Calculated properties

| formula | case | theory | remark | ionization potential [eV] |
|---|---|---|---|---|
| PbO | atomically thin sheet, biaxial in-plane strain ε = +0.5% | PW91 | - | 4.86 |
| ZrHfS<sub>4</sub> | atomically thin sheet | PBE+SOC | - | 6.38 |
| MoWO<sub>6</sub> | atomically thin sheet, uniaxial strain of +2% in the sheet plane, transverse to the shortest primitive vector | WC | doubtful | 8.89 |
| MoWTe<sub>4</sub> | atomically thin sheet | PBE | - | 4.71 |